COS adsorbed on hydroxylated α-quartz SiO₂(0001) with 9.7 geminal OH groups per nm², coverage 0.70 × 10¹⁴ cm⁻², molecular state by RPBE-D3//r2SCAN+rVV10 (remark: the same calculation in r2SCAN+rVV10 missed its lab check) => adsorption energy (negative if bound) -0.20 eV
wurtzite BeO (space group P63mc), interstitial Co by DFT (r2SCAN) (remark: the guest may have taken a host atom's site) => Bader charge of the Co atom (defect charge +2) 1.22 e
gaseous GaMeBr2, name: dibromo(methyl)gallium by binary-encounter-Bethe (BEB) theory on Hartree-Fock orbitals with an ωB97M-V threshold (remark: not checked against measurements) => total electron-impact ionization cross section at 12 eV 0.575 Å², total electron-impact ionization cross section at 15 eV 2.59 Å², total electron-impact ionization cross section at 20 eV 6.00 Å², total electron-impact ionization cross section at 30 eV 10.1 Å², total electron-impact ionization cross section at 50 eV 13.2 Å², total electron-impact ionization cross section at 70 eV 13.6 Å²
CoCp(CO)2 adsorbed on bare rutile SnO2(110), coverage 0.78 × 10¹⁴ cm⁻², molecular state by rev-vdW-DF2//r2SCAN+rVV10 (remark: not checked against measurements; depends on the slab's thickness) => adsorption energy (negative if bound) -1.47 eV
amorphous Si3N4 with 4.3 NH2 and 4.3 NH per nm², MoO2Cl2 adsorbed on a full inhibitor layer of dichlorodimethylsilane (bound by SiMe2Cl2 + H* → SiC2H6Cl* + HCl; 2.6 per nm²), less one molecule per cell,, 1.16 nm² cell, gas at 10 Pa by transition-state theory on optB88-vdW//r2SCAN+rVV10 (remark: not checked against measurements; one patch of a glass that a learned potential made; the slab has a lower form; with estimated vibrations) => log10 of the equilibrium fractional coverage by the intact molecule, ignoring reactions (400 °C) -4.8
beta-gallium(III) oxide, titanium on the gallium site neighboring a gallium vacancy, charge 0, spin 1, on the Ga site with 4 O at a mean 1.84 Å and the Ga site with 4 O at a mean 1.84 Å, about C2h symmetry, nucleus: O with 2 Ga at 1.98 Å, with the most spin, mean of 2 alike by hybrid DFT (HSE06) => principal ¹⁷O hyperfine value (smallest in size) 44.2 MHz, principal ¹⁷O hyperfine value (middle in size) 45.4 MHz, principal ¹⁷O hyperfine value (largest in size) -159 MHz, core-polarization part of the isotropic ¹⁷O hyperfine coupling 58.2 MHz
Mo(C₆H₆)₂/SiH₂I₂ thermal ALD of MoSi₂ (Mo(C₆H₆)₂ dosed first) on Si-terminated t-MoSi₂(112) (t = tetragonal), doses: 10 Pa for 2 s then 100 Pa for 10 s, with 5 s purges by a mean-field microkinetic model on rev-vdW-DF2 (worse than guessing on published processes) (remark: this model missed its lab check; the model has no sink for the precursor's carbon, so any that stays limits growth; some by-products' volatility is assumed; saturation is unsure, as dense layers rebuild the surface; self-limited growth) => net Mo growth per cycle (400 °C) 2.9 atoms/nm², net Si growth per cycle (400 °C) 5.7 atoms/nm²
two-atom system of uncharged S and In in free space, most stable electronic state found within the spin-unrestricted approach by scalar-relativistic r2SCAN (remark: the basis may hold a barely bound electron too tightly) => net number of unpaired spins (0.45 Å apart) 1
4H-SiC (space group P63mc), vacancy of Si next to interstitial F, 4H polytype, charge 0, spin 3/2, on the hexagonal site of Si, about Cs symmetry, nucleus: C with 4 Si at 1.87 to 1.89 Å, 2.87 Å from the atom with the most spin, mean of 3 alike by hybrid DFT (HSE06) (remark: a state with opposed spins is lower; not HSE06's ground state) => isotropic ¹³C hyperfine coupling a 6.27 MHz, axial ¹³C hyperfine coupling b (A∥ = a + 2b) 1.32 MHz, net spin on the atom (in its Voronoi cell) 0.035 electrons, net s spin on the atom (in its PAW sphere) 0.003 electrons, net p spin on the atom (in its PAW sphere) 0.019 electrons
a-Al₂O₃-coated a-SiO₂, Al atom (bonded to 1 H at 1.62 Å and 3 O at 1.73 to 1.82 Å; bonded to the added H; 4.6 Å into the amorphous Al2O3 from the interface) at interstitial H (charge -1; 5.4 Å into the amorphous Al2O3 from the interface) in a stack by r2SCAN ΔSCF on HSE06 geometries (remark: atoms' shifts narrowly missed their lab check; one small model of the interface; includes a wider rearrangement of the stack; atoms move off their sites; the frozen core made Al's shifts 12% off in test molecules) => core-level Al 2p binding-energy shift (relative to the same atom without the defect) -1.25 eV
Ge–Ge scission by F⁻ in aqueous media (germanium modeled as the Ge(GeH₃)₂(OH)–GeH₃ cluster), 3 additional explicit water molecules, 1 M etchant, direct pathway without adduct formation by LC-ωPBE-D3(BJ)/SMD//B3LYP-D4 (remark: this method missed its lab check; no saddle was found, so a constrained structure stands in for it) => Gibbs energy of the first transition state relative to the separated reactants (Ge-F forms and Ge-Ge breaks, 25 °C) 139.7 kJ/mol
reaction Al(iPr-amd)I2* → Al(iPr-amd)I* + I* on Al-terminated θ-CuAl2(001), iPr-amd: N,N'-diisopropylacetamidinate by rev-vdW-DF2 => Al-I distance in the transition state (breaking bond) 3.81 Å, magnitude of the transition state's imaginary frequency (rigid slab) 12 cm-1, net Bader charge on the adsorbate in the transition state -1.86 e, zero-point correction to the forward barrier -0.01 eV
the reaction SiH2Cl2* → SiHCl2* + H* on Si-terminated Mo3Si(110) by rev-vdW-DF2 => Si-H distance in the transition state (breaking bond) 2.28 Å, magnitude of the transition state's imaginary frequency (rigid slab) 476 cm-1, net Bader charge on the adsorbate in the transition state -0.63 e, zero-point correction to the forward barrier -0.06 eV
sigma-phase Ta₂Al by optB88-vdW//rev-vdW-DF2 (remark: not checked against measurements) => harmonic free energy of formation at 200 °C -0.208 eV/atom, harmonic free energy of formation at 300 °C -0.203 eV/atom, harmonic free energy of formation at 400 °C -0.198 eV/atom
gas-phase abstraction Ni(tmeda)Cl2 + CH3 → Ni(tmeda)Cl + CH3Cl, tmeda: tetramethylethylenediamine by transition-state theory with Eckart tunneling on ωB97M-V//ωB97X-D3(BJ) (remark: not checked against measurements; spin-contaminated; a far lower saddle may exist) => log10 of the reaction probability per collision (100 °C, high-pressure limit) -14.2, log10 of the reaction probability per collision (200 °C, high-pressure limit) -12.2, log10 of the reaction probability per collision (300 °C, high-pressure limit) -10.9, log10 of the reaction probability per collision (400 °C, high-pressure limit) -10.0
silicon, tantalum at an interstitial site, charge +2, spin 3/2, about Td symmetry, nucleus: Si with 4 Si at 2.35 to 2.36 Å, 9.73 Å from the atom with the most spin, mean of 12 alike by DD-PBE0 on HSE06 geometries (remark: sensitive to the k-mesh; the isotropic part lacks core polarization) => isotropic ²⁹Si hyperfine coupling a -1.09 MHz, axial ²⁹Si hyperfine coupling b (A∥ = a + 2b) -0.14 MHz
gas-phase reaction In(NEtMe)3 + H2O → In(NEtMe)2(OH) + HNEtMe by r2SCAN-D4//PBE0-D3(BJ) (remark: not checked against measurements) => reaction enthalpy at 298 K -28.6 kJ/mol
amorphous In-Ga-Zn oxide (In:Ga:Zn = 1:2:1), Ga atom (neighbours O at 1.82, 1.87, 1.90 and 1.93 Å; nearest metal Zn at 3.20 Å; 2.46 Å from the defect) at interstitial H (charge 0; as H on metal; nearest metals Zn at 1.8 Å, Ga at 2.5 Å, Ga at 2.9 Å, Ga at 3.0 Å and Ga at 3.1 Å) by DFT (r2SCAN) (remark: a learned potential made the glass; this method's Ga and In couplings were 30 to 70% too small in two measured radicals; the isotropic part lacks core polarization; this form is never the stable one in HSE06) => isotropic ⁶⁹Ga hyperfine coupling -48.8 MHz, principal ⁶⁹Ga hyperfine value (smallest in size) -48.2 MHz, principal ⁶⁹Ga hyperfine value (middle in size) -48.9 MHz, principal ⁶⁹Ga hyperfine value (largest in size) -49.2 MHz
gas-phase reaction In(dmap) + H2O → In(OH) + Hdmap, dmap: 1-dimethylamino-2-propoxo by CCSD(T)//PBE0-D3(BJ) (remark: not checked against measurements) => reaction enthalpy at 298 K 39.8 kJ/mol
elementary step N₂* → 2N* on the Ru(101̄1) surface by non-spin-polarized r2SCAN+rVV10//rev-vdW-DF2 in VASP (remark: the same calculation in rev-vdW-DF2 missed its lab check; these minima needn't be the lowest) => forward barrier from the local minimum just before the transition state 0.887 eV, reverse barrier from the local minimum just after the transition state 1.904 eV
gas-phase electron-impact dissociative ionization GeH₃(OH) + e⁻ → OH⁺ + GeH₃ + 2e⁻ by PBE0-D3(BJ)//ωB97X-D3(BJ) (remark: not checked against measurements) => thermochemical threshold energy at 0 K 17.04 eV
monoclinic hafnia, titanium on the hafnium site neighboring an oxygen vacancy, charge 0, spin 1, on the O site with 3 Hf at a mean 2.08 Å, about C1 symmetry, nucleus: Hf with 6 O at 2.01 to 2.24 Å, 3.35 Å from the atom with the most spin by PBEsol on HSE06 geometries (remark: hardly checked against measurements for such a metal; the isotropic part lacks core polarization) => isotropic ¹⁷⁷Hf hyperfine coupling a 25.8 MHz, axial ¹⁷⁷Hf hyperfine coupling b (A∥ = a + 2b) 4.04 MHz
CaRh2Si2 (space group I4/mmm), r2SCAN structure by LAK => mean Fermi velocity 7.26 ×10⁵ m/s
Si₂Cl₆ on Ir(111) precovered with 0.25 ML O in fcc sites, (2×2) cell, coverage 0.98 per nm², reacted: split into SiCl2 (on Ir and O), SiOCl3 (with O from the surface, on Ir) and Cl (on Ir), 1 Si-Si and 1 Si-Cl bonds opened by rev-vdW-DF2 (remark: not checked against measurements; other products may be lower) => reactive adsorption energy from the gas (negative if exothermic) -4.34 eV
elementary step *CH₃C → *CH₂C + *H over Sc/Si-terminated ScSi(010) (lattice parameters ordered c < a < b) by harmonic transition-state theory on optB88-vdW//rev-vdW-DF2 (remark: the same calculation in rev-vdW-DF2 missed its lab check on barriers) => log10 of the forward rate constant in s⁻¹ (200 °C) 6.0, log10 of the forward rate constant in s⁻¹ (300 °C) 7.3, log10 of the forward rate constant in s⁻¹ (400 °C) 8.2, log10 of the backward rate constant in s⁻¹ (300 °C, per site at unit coverages) 5.6
wurtzite GaN co-doped with Ca (12.5% of cation sites) and Zr (12.5% of cation sites), cell and ions relaxed to zero stress, single Ga₃₆Ca₆Zr₆N₄₈ SQS cell by r2SCAN+rVV10 (remark: not checked against measurements) => lattice constant a 3.316 Å, lattice constant c 5.248 Å
gaseous Cr(CO)5(PEt3) by PBE0-D3(BJ) => shortest Cr-C distance (centre to ligand) 1.850 Å, longest Cr-C distance (centre to ligand) 1.873 Å, Cr-P distance (centre to ligand) 2.353 Å, intrinsic atomic orbital charge on the central Cr 0.26 e, Bader charge on the central Cr 1.09 e
gaseous WF3Cl2, name: dichlorotrifluorotungsten by ωB97M-V//ωB97X-D3(BJ) => W 5d share of the orbital emptied by vertical ionization 60 %, Cl 3p share of the orbital emptied by vertical ionization 25 %, F 2p share of the orbital emptied by vertical ionization 10 %, share of the orbital emptied by vertical ionization that lies outside the free atoms' occupied shells 4 %, root-mean-square radius of the orbital emptied by vertical ionization 1.6 Å
O interstitial in amorphous In-Ga-O (In:Ga = 1:1), at a site where it rests at charge 0 as a peroxide ion, with O bonded to In at 2.19 Å, In at 2.24 Å, Ga at 2.33 Å, and O bonded to Ga at 1.87 Å, In at 2.36 Å, Fermi level at the conduction band minimum, against ½O2 by DFT (r2SCAN) (remark: a learned potential made the glass; not checked against measurements, and a related check on crystals missed; one site in one model) => formation energy (charge 0) 0.99 eV, formation energy (charge -2) -0.31 eV
amorphous InGaZnO4 of low density (4.75 g/cm³), O atom (bonded to 2 In and 1 Ga; to 3 In and 1 Ga without the defect; 3.19 Å from the defect) at interstitial H (charge -1; as a hydroxyl; nearest metals Zn at 2.5 Å, In at 2.7 Å, In at 2.7 Å, Ga at 2.9 Å and Ga at 3.6 Å) by HSE06 on r2SCAN geometries (remark: such values missed their lab check; a learned potential made the glass; it may ionize in a larger cell; metals trap two of the electrons, and in HSE06 such forms are almost never as stable as charge +1; the sign means little, as η is near 1) => quadrupole coupling C_Q of ¹⁷O 4.89 MHz
CO-adsorbed hydroxylated wurtzite ZnO(0001) slab with 5.6 bridging OH/nm², coverage 0.92 × 10¹⁴ cm⁻², molecular state by r2SCAN+rVV10 (remark: the slab has an unscreened polarization field; a bond of the surface opens) => shortest bond from adsorbate C to surface Zn 2.08 Å, shortest bond from adsorbate O to surface Zn 2.07 Å, shortest bond from adsorbate C to surface O 1.30 Å, shortest hydrogen bond (O-H···O, from the surface's H to the acceptor) 2.06 Å, largest change in C-O bond length on adsorption 0.139 Å
amorphous InZnO_x (In/Zn = 1/3), In atom (with a share of the trapped electrons; neighbours O at 2.13, 2.24 and 2.26 Å; nearest metal Zn at 2.66 Å; 2.48 Å from the defect) at interstitial H (charge -1; as a hydroxyl; nearest metals Zn at 2.4 Å, Zn at 2.4 Å, In at 2.5 Å, In at 2.6 Å and Zn at 3.4 Å) by LAK on r2SCAN geometries (remark: such values missed their lab check, which had only other elements; a learned potential made the glass; it may ionize in a larger cell; metals trap two of the electrons, and in HSE06 such forms are almost never as stable as charge +1) => quadrupole coupling C_Q of ¹¹⁵In -269 MHz, field-gradient asymmetry η 0.61